DFT results

| crystal | symmetry | case | theory | result |
|---|---|---|---|---|
| cubic Cr1 Cu6 O8 | Fm-3m, #225 | temperature: 300 | r2SCAN+U | Γ<sub>4ph</sub>/Γ<sub>total</sub> of heat-carrying phonons at 300 K (r2SCAN+U, BTE) 4.0 %; phonon mean free path at 50% cumulative lattice thermal conductivity at 300 K (BTE, r2SCAN+U) 74.5 nm |
| monoclinic I6 Mg2 V1 | C2/m, #12 | temperature: 300 | r2SCAN+U+rVV10 | Γ<sub>4ph</sub>/Γ<sub>total</sub> of heat-carrying phonons at 300 K (r2SCAN+U, BTE) 9.0 %; phonon mean free path at 50% cumulative lattice thermal conductivity at 300 K (BTE, r2SCAN+U) 19.2 nm |
| monoclinic Cd2 O8 Pd3 | C2/m, #12 | - | r2SCAN+U | Γ<sub>4ph</sub>/Γ<sub>total</sub> of heat-carrying phonons at 300 K (r2SCAN+U, BTE) 5.5 % |
| ilmenite-type MgTiO<sub>3</sub> | - | - | r2SCAN+U | Γ<sub>4ph</sub>/Γ<sub>total</sub> of heat-carrying phonons at 300 K (r2SCAN+U, BTE) 4.4 % |